DFT results

Crystal	Symmetry	System	Method	Remark	Result	measured
Sn$_{2}$HfS$_{4}$Se$_{2}$	Cm	-	r2SCAN+D3(BJ)	-	directional harmonic mean hole mass ⟨1/m$_{h}$*⟩⁻¹ 0.481 mₑ; maximum zone-centre phonon frequency ω$_{max}$ of the modelled cell 329.1 cm⁻¹; excess enthalpy over a mechanical mixture of Cm Sn$_{3}$S$_{4}$Se$_{2}$ and Cm Hf$_{3}$S$_{4}$Se$_{2}$ 45.54 meV per atom	-
GaZn$_{2}$HgBa	Imm2	under 2 GPa pressure	DFT (LDA)	-	D(E) averaged from about 0.2 eV below to about 0.2 eV above E$_{F}$ 0.572 states/eV per atom	-
RhNaSe$_{2}$	R3m	-	PET-OMat-S (machine-learned potential)	-	G$_{Hill}$ 21.67 GPa; aggregate Young's modulus Y (VRH) 57.84 GPa; single-crystal elastic constant C11 100.5 GPa; single-crystal elastic constant C12 37.91 GPa; single-crystal elastic constant C13 37.30 GPa; single-crystal elastic constant C33 98.71 GPa	-
ZrHfBa$_{2}$O$_{6}$	Fm$\bar{3}$m	-3% equibiaxial strain in (001), other strain components zero	DFT-PBEsol	without LO-TO splitting	highest Γ-point phonon frequency 901 cm⁻¹	-
Al3GaInN5 (aluminum gallium indium nitride)	Imm2	with the lattice vectors of Sc3GaInN5	HSEsol+SOC	-	calculated E$_{g}$ 1.97 eV	-
Y$_{2}$S$_{3}$	Fddd	-	DFT-r2SCAN	-	density 3.490 g/cm³; average distance from each atom to its closest neighbor 2.723 angstrom; a-axis length 7.960 angstrom; b lattice parameter 11.10 angstrom; c 23.60 angstrom; Y-site bond length averaged over the 6 nearest neighbours 2.746 angstrom	Y2S3 (monoclinic, P21/m): density 3.87 g/cm³ (theoretical density)
FeCo$_{2}$Si	Fm$\bar{3}$m	+2.25% equibiaxial strain in (001), other strain components zero	DFT-r2SCAN	without LO-TO splitting	highest Γ-point phonon frequency 305 cm⁻¹	-
PdV$_{6}$Sb	Pm$\bar{3}$	-	DFT-r2SCAN	doubtful: two programs disagree under PBEsol	D(E) averaged from about 0.2 eV below to about 0.2 eV above E$_{F}$ 0.996 states/eV per atom	-
HgGeCl$_{6}$	R$\bar{3}$	-	DFT-PBEsol	-	single-crystal elastic constant C13 20.33 GPa; single-crystal elastic constant C33 59.14 GPa; single-crystal elastic constant C44 3.74 GPa; ν (Hill average) 0.403; longitudinal acoustic velocity (polycrystalline average) 2.763 km/s	-
Ru	-	+3% axial strain along [0001] at fixed cross-section	DFT-PBEsol	-	lowest ω$_{opt}$(Γ) (< 0 if imaginary) 183.9 cm⁻¹	-
TiZrHf$_{2}$O$_{8}$	I$\bar{4}$2m	-	DFT-HSE06	-	V/N 10.9 Å³ per atom	-
Ga$_{2}$Ir$_{3}$B	Pmm2	-	DFT-PBEsol	-	enthalpy of formation -0.34 eV/atom	-
BiNa$_{2}$RbBr$_{6}$	R3	-	DFT-r2SCAN	without LO-TO splitting	highest Γ-point phonon frequency 167 cm⁻¹	-
ZrTiZnGa	I-4m2	-	DFT-PBEsol	-	D(E) averaged from about 0.2 eV below to about 0.2 eV above E$_{F}$ 0.788 states/eV per atom; ⟨v$_{F}$⟩ 3.222 10⁵ m/s; G$_{Hill}$ 50.82 GPa; aggregate Young's modulus Y (VRH) 133.7 GPa; single-crystal elastic constant C11 179.0 GPa; single-crystal elastic constant C12 76.71 GPa	-
Hf2PtS4Se2	P3m1	-	rVV10	-	enthalpy of formation -1.19 eV/atom	-
HfZr$_{2}$S$_{2}$Se$_{4}$	P3m1	-	DFT (LDA)	doubtful: it includes the strain energy of another functional's geometry	enthalpy of formation -1.44 eV/atom	-